First-principles data

| Crystal | System | Functional | Remark | Result |
|---|---|---|---|---|
| solid Gd(iPr-guan)3 | molecular crystal, space group P-1, 2 formula units per primitive cell | PBE0-D4//rev-vdW-DF2 | the same calculation in rev-vdW-DF2 missed its lab check on differences between like compounds | static sublimation energy without vibrational contributions 120.2 kJ mol⁻¹; latent heat of sublimation at 298 K 116.8 kJ mol⁻¹; D4 dispersion correction to the static sublimation energy 154.6 kJ mol⁻¹ |
| an O vacancy in amorphous In-Ga oxide (In:Ga = 1:5) | 180-atom sample no. 3 | HISS | a learned potential made the glass; not checked against measurements | Ec − E(+2/0), lowest-energy site for each charge state 0.18 eV |
| bare Si(100), with buckled dimers (p(2×2)) | PCl3 adsorbed, 1.18 nm² cell, gas at 10 Pa | transition-state theory on HSE06-D3(BJ)//r2SCAN+rVV10 | not checked against measurements | log10(θ) at adsorption-desorption equilibrium for the intact molecule, 250 °C, reactions ignored -1.4 |
| gas-phase reaction TiCl4(OMe2) → TiCl4 + Me2O | - | r2SCAN-D4//PBE0-D3(BJ) | not checked against measurements | enthalpy of bond dissociation at 298 K 35.8 kJ mol⁻¹ |
| isolated slab with 6 metal-atom layers built from bulk antipolar Pbca HfO2 in the (100) orientation | indexed on a 10.0 × 5.2 × 5.0 Å cell, with 1 × (O replaced by 2 F) on each face per 26 Å² cell | r2SCAN+rVV10 | not checked against measurements | average Bader charge per cation in cation layer 1 from each surface, both sides averaged 2.65 e; average Bader charge per cation in cation layer 2 from each surface, both sides averaged 2.66 e; average Bader charge per cation in cation layer 3 from each surface, both sides averaged 2.66 e |
| gaseous NiO | name: nickel monoxide | PBE0-D3(BJ)//ωB97X-D3(BJ) | not checked against measurements; the double hybrid and the other functionals disagree | vertical ionisation energy (VIE) 9.09 eV |
| reaction RhO(chd)* → Rh(chd)* + O* on Rh(211) | chd: 1,3-cyclohexadiene | RPBE//rev-vdW-DF2 | this method puts whole depositions too far uphill | ΔE_rxn (species adsorbed separately) -0.47 eV |
| the gas-phase dissociative ionization e⁻ + LaHCl2 → LaCl2 + H⁺ + 2 e⁻ | - | CCSD(T)//ωB97X-D3(BJ) | not checked against measurements | thermochemical reaction threshold ΔE(0 K) 16.50 eV |
| neutral loss of PH3 on electron ionization of gaseous NbCl5(PH3) (products: NbCl5⁺ + PH3 + 2 e⁻) | - | PBE0-D3(BJ)//ωB97X-D3(BJ) | not checked against measurements | thermochemical reaction threshold ΔE(0 K) 10.67 eV |
| post-reaction complex of the ligand exchange TaI5 + Zn(C2H5)2 → Ta(C2H5)I4 + Zn(C2H5)I in the gas phase | singlet | ωB97X-D3(BJ) | - | length of the Ta–I bond that is cleaved in the reaction 2.83 Å; Mayer bond order (MBO) of the Ta–I bond cleaved during the reaction 0.77; length of the Zn–C bond that is cleaved in the reaction 4.48 Å; Mayer bond order (MBO) of the Zn–C bond cleaved during the reaction 0.00; Ta-C internuclear distance for the bond formed in going from reactants to products 2.12 Å; Ta-C Mayer bond order (bond formed by the reaction) 1.16 |
| orthorhombic (Pca2_1) HfO2(111) ferroelectric capacitor with W-terminated WN(0001) electrodes at zero bias | 6 cation planes thick, NiAs-type WN strained to fit the film, abrupt single-domain model, polarization counted from cubic fluorite, planes counted from the interface that the polarization points away from | r2SCAN+rVV10 | not checked against measurements; the electrode is strained by up to 5.0% | out-of-plane polar cation–anion displacement δz in cation plane 1 0.19 Å; out-of-plane polar cation–anion displacement δz in cation plane 2 0.20 Å; out-of-plane polar cation–anion displacement δz in cation plane 3 0.20 Å; out-of-plane polar cation–anion displacement δz in cation plane 4 0.20 Å; out-of-plane polar cation–anion displacement δz in cation plane 5 0.19 Å; out-of-plane polar cation–anion displacement δz in cation plane 6 0.24 Å |
| aqueous conversion of C6H8O7 (singlet, protonated at alcohol O and carboxyl O ×3) to C6H8O7 (singlet, closed by a hydrogen bond from an acidic OH to another of its oxygens, protonated at alcohol O and carboxyl O ×3) | ligand, in any protonation state: citrate | r2SCAN-D4/SMD//B3LYP-D4 with no outer waters | not checked against measurements | standard Gibbs free energy change at 25 °C 2.1 kJ mol⁻¹ |
| gas-phase reaction HF + SiH(NH2)3 → H2 + SiF(NH2)3 | second reactant: a molecular model of a hydride on nitride; surface modeled: silicon nitride | transition-state theory with Eckart tunneling on ωB97M-V//ωB97X-D3(BJ) | not checked against measurements | log10 k_HPL at 100 °C (k in cm³/molecule/s) -24.9; log10 k_HPL at 200 °C (k in cm³/molecule/s) -22.6; log10 k_HPL at 300 °C (k in cm³/molecule/s) -21.1; log10 k_HPL at 400 °C (k in cm³/molecule/s) -19.9 |
| F on O's site in amorphous In-Ga-Zn oxide (In:Ga:Zn = 1:3:6) | at an O site originally bonded to Ga at 1.93 Å, Zn at 1.96 Å, Zn at 1.99 Å, Zn at 2.05 Å | DD-PBE0 | a learned potential made the glass; not checked against measurements; one site in one model | O vacancy filling energy relative to ½F2 (q = 0 empty, q = +1 filled, EF at the CBM, negative if exothermic) -4.07 eV; O vacancy filling energy relative to ½F2 (q = +2 empty, q = +1 filled, EF at the CBM, negative if exothermic) -4.73 eV |
| anatase (titania) | N_O–N_O, in its lowest form at each charge | HSE06 | the pair may not be bound; its two charges lie on unlike sites or axes; not checked against measurements | (+2/-2) charge transition level above the VBM at -1.5% hydrostatic volume change 2.949 eV; thermodynamic transition level ε(+2/-2) relative to the valence band maximum under -2% biaxial strain in the (001) plane 3.061 eV; thermodynamic transition level (+2/-2) relative to the valence band maximum, uniaxial stress along [100] giving -1% strain, energetically preferred orientation 3.022 eV |
| Ru adatom on freestanding pristine h-BN monolayer, biaxially stretched by 6% | - | rev-vdW-DF2 on r2SCAN+rVV10 geometries | the same calculation in r2SCAN+rVV10 missed its lab check | E_sheet + E_free atom − E_sheet+atom at the most stable site 1.71 eV; saddle-point energy for passing through, measured from the free-atom limit 1.48 eV |